{"formula": "Pt₆Pd₅Ga", "sg": "Immm, #71", "xc": "PBEsol", "N(E) within ~0.4 eV of EF [states/eV per atom]": 1.199}
{"formula": "Pd₂Si", "sg": "P31m, #157", "case": "palladium-site nickel (4-fold site), substituted fraction x = 1/18", "xc": "r2SCAN", "N(E) within ~0.4 eV of EF [states/eV per atom]": 0.220}
{"formula": "PdNi₂InSb", "sg": "P3m1, #156", "xc": "r2SCAN", "N(E) within ~0.4 eV of EF [states/eV per atom]": 0.505}
{"formula": "Ca₁₀InHg₅", "sg": "Cmmm, #65", "case": "two dopants in close proximity", "xc": "r2SCAN", "N(E) within ~0.4 eV of EF [states/eV per atom]": 0.831, "E(pair) − E(isolated defects) [eV]": -0.054}
{"formula": "RuO₂", "sg": "P4₂/mnm, #136", "case": "ruthenium-site silver, substituted fraction x = 1/8", "xc": "WC", "N(E) within ~0.4 eV of EF [states/eV per atom]": 0.552}
{"formula": "Pd₄Ni", "sg": "R3̄m, #166", "xc": "PBEsol", "N(E) within ~0.4 eV of EF [states/eV per atom]": 1.522, "spin polarization near EF [%]": -32.92, "maximum local spin moment [Bohr magnetons]": 0.920}
{"formula": "InGaSb₂", "sg": "C222, #21", "case": "indium-site silicon, substituted fraction x = 1/8", "xc": "vdW-DF-cx", "N(E) within ~0.4 eV of EF [states/eV per atom]": 0.418}
{"formula": "Ta2Nb2CrC5", "sg": "R-3m", "case": "Ti substituting for Ta, 1 in 8", "xc": "r2SCAN", "N(E) within ~0.4 eV of EF [states/eV per atom]": 0.289, "spin polarization near EF [%]": 1.71, "total spin magnetic moment of the cell [Bohr magnetons]": 8.985, "maximum local spin moment [Bohr magnetons]": 2.268}